* rhombohedral Ca4PdO6 (R-3c), temperature: 300, mass of: Ca, mass: 87.6: Boltzmann equation in the hybrid HSE06, with Ca's mass set to 87.6 κC/(κP + κC) at T = 300 K (phonon BTE, HSE06, mass substitution on one element) 16.07 %, four-phonon scattering fraction for heat-carrying phonons at 300 K (BTE, HSE06, one element's mass changed) 9.5 %, 50% heat accumulation mean free path Λ50 at 300 K from the Boltzmann transport equation (HSE06, mass substitution on one element) 12.0 nm, a-axis lattice thermal conductivity at 300 K (BTE, HSE06, atomic mass of one element modified) 2.61 W m⁻¹ K⁻¹, κL along b at 300 K (BTE, HSE06, one element's mass modified) 2.61 W m⁻¹ K⁻¹, κph parallel to c at 300 K from the Peierls–Boltzmann equation at the HSE06 level, with one element assigned a different mass 4.02 W m⁻¹ K⁻¹
* hexagonal Ti2GaN (P63/mmc): r2SCAN 300 K resistivity of 8-nm-wide square nanowires from r2SCAN, corrected for spin-orbit interaction where applicable 33.7 μΩ·cm, r2SCAN Drude scattering time τ of electrons at 300 K, including any SOC correction 15.7 fs, ρph(77 K) from Ziman's resistivity formula 2.07 μΩ·cm, r2SCAN plasma energy including any spin-orbit correction 3.77 eV, d ln ρe-ph/dT at T = 300 K (r2SCAN, SOC-corrected where applicable) 0.423 % per K, r2SCAN electrical resistivity anisotropy ratio (max/min, including any SOC correction) 1.14